compound, functional, "Ge-L bond length in the reactant (L = leaving ligand, bound through N) [angstrom]", total WMBO to the leaving ligand, compliance-based force constant of the bond that breaks [N/m], Bader charge of the leaving ligand in the reactant [e], electronic dissociation energy to frozen fragments [kJ/mol]
gas-phase reaction Ge(NMe2)2(OH)2 → Ge(NMe2)(OH)2 + NMe2, PBE0-D3(BJ), 1.799, 0.87, 352, -0.52, 332
gas-phase reaction GeH2(NHMe2) → GeH2 + HNMe2, PBE0-D3(BJ), 2.140, 0.53, 107, 0.13, 138
the gas-phase reaction GeF4(NH3) → GeF4 + NH3, PBE0-D3(BJ), 2.115, 0.40, 88, 0.17, 148
gas-phase reaction GeCl4(NMe3) → GeCl4 + NMe3, PBE0-D3(BJ), 2.370, 0.32, 22, 0.15, 120